Calculated properties

r2SCAN+rVV10 run on TlAgCuBr3 in P21/m finished: formation enthalpy = -0.56 eV per atom
r2SCAN+rVV10 run on C24H10F10Hg in P-1 finished: energy above the convex hull = 359 meV per atom, atomization energy per atom = 5.23 eV per atom, mass per unit volume = 2.37 g/cm^3, energy of formation including the spin-orbit interaction = -0.388 eV per atom
r2SCAN run on U3Pd20Si6 in Fm-3m finished: Vzz at the Si nucleus = 1.34 ×10²¹ V/m², EFG asymmetry parameter η at the Si site = 0.07
r2SCAN run on Zr6PtSn in Pm-3 finished: mean Bader basin volume V_Bader of Zr = 18.2 Å3, mean Bader basin volume V_Bader of Pt = 30.5 Å3, mean Bader basin volume V_Bader of Sn = 29.4 Å3
r2SCAN run on Ti2Rh5Pt in Pbam finished: reflectance at 450 nm = 72 %, reflectance at 550 nm = 64 %, reflectance at 633 nm = 66 %, reflectance at 650 nm = 67 %
r2SCAN run on IrGa2Sn in Cmcm finished: shear modulus of elasticity = 46.8 GPa, Young's modulus (Y) = 125 GPa, Poisson's ratio ν = 0.33, mass per unit volume = 10.5 g/cm^3, bulk modulus B = 122 GPa, A^U = 0.99
r2SCAN+rVV10 shifted to the HSE06 gap run on NaYMgCl6 in P-31c finished: real part of the refractive index at 589 nm with the electric field perpendicular to c = 1.73, nc(589 nm) = 1.71
r2SCAN run on Ti2PdPt3 in Cmmm finished: μ_Ti = 0.52 Bohr magnetons
r2SCAN run on Y4In in I4/m finished: volume per atom = 30.1 Å³ per atom
r2SCAN run on Zn6Ga12Al in R-3 finished: bare conduction-electron plasma energy Ep = 6.02 eV, first (lowest) plasmon energy = 13.58 eV, plasmonic figure of merit −ε′/ε″ at 633 nm = 1.5, absorptance averaged over the solar spectrum in the opaque limit = 16 %, luminous transmittance T_lum for a 10 nm thin film = 12 %, energy width ΔE of the hyperbolic window = 0.00 eV
r2SCAN+rVV10 run on RbPuCl5 in C2/c finished: me* = 23.00 m₀
r2SCAN run on BaMg2Pd in Cmcm finished: shear modulus of elasticity = 17.9 GPa, Young's modulus (Y) = 45.4 GPa, Poisson's ratio ν = 0.27, mass per unit volume = 4.43 g/cm^3, bulk modulus B = 31.6 GPa, A^U = 0.36
r2SCAN run on SrPdAu4In in I-4m2 finished: volume per atom = 20.2 Å³ per atom
r2SCAN run on Na3TbBi2S6 in C2/m (remark: 4f levels left out) finished: energy above the convex hull = 0.0 meV per atom, mass per unit volume = 4.92 g/cm^3, energy of formation including the spin-orbit interaction = -1.249 eV per atom
r2SCAN run on TaV14W in Cmmm finished: Ta 5d orbital occupancy per atom = 4.2, EF-referenced center of mass of the occupied Ta 5d partial DOS = -1.97 eV, V 3d orbital occupancy per atom = 4.0, EF-referenced center of mass of the occupied V 3d partial DOS = -1.40 eV, W 5d orbital occupancy per atom = 5.1, EF-referenced center of mass of the occupied W 5d partial DOS = -2.17 eV
r2SCAN run on La2RhZnIn in P21/m finished: bare conduction-electron plasma energy Ep = 2.75 eV, minimum unscreened plasma energy over polarizations = 2.40 eV, first (lowest) plasmon energy = 11.60 eV, plasmonic figure of merit −ε′/ε″ at 633 nm = 0.00, absorptance averaged over the solar spectrum in the opaque limit = 42 %, luminous transmittance T_lum for a 10 nm thin film = 25 %
r2SCAN run on Hf2Co in Pnma finished: average Bader charge of Hf = 1.13 e, average Bader charge of Co = -2.25 e
r2SCAN run on Y2ZrAlN in P4/mmm finished: elastic modulus c11 = 205 GPa, elastic modulus c12 = 32.1 GPa, elastic modulus c13 = 66.2 GPa, elastic modulus c33 = 242 GPa, elastic modulus c44 = 74.5 GPa, elastic modulus c66 = 58.0 GPa
r2SCAN run on MgTa2Pd9 in I4/mmm finished: σ_abs/V for a small spherical nanoparticle in water at λ = 400–700 nm = 9.1 μm²/μm³, σ_abs/V for a small spherical nanoparticle in water at λ = 700–1350 nm = 3.5 μm²/μm³
r2SCAN run on Pd7Cu4In in P-1 finished: DOS at EF = 0.38 per eV per atom
r2SCAN run on BiNb2O6 in C2/m finished: logarithmic volume derivative of the magnetic moment = 0.23, bulk modulus B = 124 GPa
r2SCAN+U+rVV10 run on GdCrI6 in C2 finished: magnetisation μ0M = 0.37 T
r2SCAN run on ThCr2Si2-type LaPd2As2 finished: bare conduction-electron plasma energy Ep = 4.15 eV, minimum unscreened plasma energy over polarizations = 3.87 eV, first (lowest) plasmon energy = 3.12 eV, width of the transparent region above the plasmon frequency = 0.00 eV, absorptance averaged over the solar spectrum in the opaque limit = 48 %, luminous transmittance T_lum for a 10 nm thin film = 33 %
r2SCAN+rVV10 run on C4H6O2N2 in P21/c finished: elastic modulus c46 = 1.9 GPa
r2SCAN+U run on Mg30NiAlO32 in P4/mmm finished: Ni 3d orbital occupancy per atom = 8.9, centre of gravity of the occupied Ni 3d states with respect to the top of the valence band = -1.68 eV, Al 3p orbital occupancy per atom = 0.7, centre of gravity of the occupied Al 3p states with respect to the top of the valence band = -7.37 eV, O 2p orbital occupancy per atom = 5.5, centre of gravity of the occupied O 2p states with respect to the top of the valence band = -5.62 eV
r2SCAN+rVV10 run on YBiI6 in C2 finished: elastic modulus c44 = 5.2 GPa, elastic modulus c55 = 5.0 GPa, elastic modulus c66 = 7.8 GPa, elastic modulus c15 = 0.4 GPa, elastic modulus c25 = -0.6 GPa, elastic modulus c35 = -0.3 GPa
r2SCAN run on ZrTi2NbN4 in P2/m finished: σ_abs/V for a small spherical nanoparticle in water at λ = 400–700 nm = 48 μm²/μm³, σ_abs/V for a small spherical nanoparticle in water at λ = 700–1350 nm = 1.5 μm²/μm³
r2SCAN run on Ni2Al in Pnma finished: formation enthalpy = -0.43 eV per atom
r2SCAN run on Cu6GaO8Br in Fm-3m finished: electron DOS effective mass = 1.9 m₀, effective density of states for electrons at T = 300 K = 6.8e+19 per cm³, energy distance to the next-lowest conduction band with the same spin orientation = 0.20 eV, hole effective mass = 4.5 m₀, valence band DOS mass = 10 m₀, VB effective density of states at 300 K = 8.1e+20 per cm³
r2SCAN+rVV10 run on AgSn2SeS3 in R-3m finished: σ_abs/V for a small spherical nanoparticle in water at λ = 400–700 nm = 6.0 μm²/μm³, σ_abs/V for a small spherical nanoparticle in water at λ = 700–1350 nm = 1.2 μm²/μm³
r2SCAN run on Ni9Al2Si in P4/mmm finished: μ_Al = -0.03 Bohr magnetons, μ_Si = -0.03 Bohr magnetons
r2SCAN run on BaRu(BO3)2 in R-3 finished: in-plane (ab) electron effective mass = 3.2 m₀